Computed values

With r2SCAN+rVV10//rev-vdW-DF2, we obtain for the reaction Al(acac)(CH3)* → Al(acac)* + CH3* on Al/Ir-terminated IrAl(110) (acac: acetylacetonate) (remark: the same calculation in rev-vdW-DF2 missed its lab check) a transition-state energy relative to the adsorbed reactant of 0.84 eV.
With RPBE, we obtain for a single Mo adatom on the Cu_0.75Al_0.25 top layer of Cu(111) (remark: not checked against measurements; the added element's arrangement is assumed) a lowest hopping diffusion barrier of 0.052 eV.
Calculations on orthorhombic MgAlSi (No. 62) ((001) surface orientation, in-plane transport direction orthogonal to [010], no grain boundaries, purely diffuse surface scattering) with r2SCAN + a Boltzmann size-effect model (remark: not checked against measurements; its bulk resistivity comes from a calculation that missed its lab check) yield a thin-film resistivity at 295 K and 5 nm thickness of 89.2 μΩ-cm, a thin-film resistivity at 295 K and 10 nm thickness of 64.1 μΩ-cm and a thin-film resistivity at 295 K and 20 nm thickness of 49.9 μΩ-cm.
Calculations on Be and Hf co-doped wurtzite AlN (4.17% and 4.17% of cation sites, respectively) (0 GPa, one Al₄₄Be₂Hf₂N₄₈ quasirandom supercell, spatially uniform +P to −P switching through P6_3/mmc) with r2SCAN+rVV10 (remark: not checked against measurements) yield a switching barrier E_b of 202.2 meV per formula unit, a ΔE(reversed − initial), same dopant site occupancy of -0.4 meV per formula unit and a P_s = ΔP/2 along the c axis of 132.5 μC/cm².
Calculations on a free pair of neutral yttrium and molybdenum atoms (lowest-energy electronic solution found, vs. two non-interacting atoms) with scalar-relativistic ωB97M-V (remark: not checked against measurements) yield an interaction energy at a separation of 2.2 Å of -0.963 eV.
With r2SCAN + SOC + Boltzmann transport with a constant mean free path, we obtain for TiGeSb (P4/nmm) (r2SCAN structure) (remark: not checked against measurements) an orbital MR (B ⊥ I, Bλ = 100 T nm, three-axis average) of 1.3 %, an orbital MR (B ⊥ I, Bλ = 1000 T nm, three-axis average) of 41 %, an ordinary (orbital) longitudinal magnetoresistance averaged over three axes at a field–mean-free-path product of 100 T nm of 0.46 % and an ordinary (orbital) longitudinal magnetoresistance averaged over three axes at a field–mean-free-path product of 1000 T nm of 14 %.
Calculations on Ca/V co-doped rocksalt AlN with 25% Ca and 12.5% V on the cation sites (stress-free, Al₃₀Ca₁₂V₆N₄₈ SQS supercell, one configuration) with DFT-PBEsol (remark: not checked against measurements) yield a lattice constant a of 4.332 Å.
With ωB97M-V/C-PCM//B3LYP-D4, we obtain for the breaking of the Si–Cl bond in SiH₃-Cl by aqueous OH⁻ (1 M etchant, +3 explicit H2O, direct reaction, no adduct formed) (remark: this method missed its lab check) a Gibbs free energy of the reactant complex relative to the separated reactants at 25 °C of 37.9 kJ mol⁻¹ and a G(product complex) − G(separated reactants) at 25 °C of -102.2 kJ mol⁻¹.
Calculations on L12 LaTl3 (Pm-3m) (r2SCAN structure) with r2SCAN + SOC yield a product of bulk resistivity and electron mean free path, ρ₀λ, for constant mean free path of 15.1 ×10⁻¹⁶ Ω m².
Calculations on the S(O)-V(O) associate in quartz (silica) (No. 154) (spin magnetic moments of 0 and 1 μB in charge states 0 and -1, respectively) with DFT-r2SCAN (remark: the same atoms are lower as another defect; this method missed its lab check) yield a (0/−) defect level above the top of the valence band of 6.59 eV and a (0/−) defect level below the bottom of the conduction band of 0.02 eV.
Calculations on α-PbO2-type TiO2 with 1 Ga for Ti and 1 Ta for Ti in 8 formula units (lowest arrangement found, stress-free, space group P1) with HSE06 on r2SCAN+rVV10 geometries (remark: not checked against measurements; the α-PbO2-type cell's phonons weren't tested) yield a calculated electronic band gap of 4.2 eV.
With r2SCAN+rVV10, we obtain for single Bi atom on freestanding 1H-MoSe₂ monolayer with one Se vacancy in the top Se layer (at the site where it settles coming from above, 80 atoms per repeat unit of the sheet) an E_HOMO vs. vacuum level on the side with the atom of -5.37 eV and a LUMO energy relative to the vacuum level on the atom's side of -5.08 eV.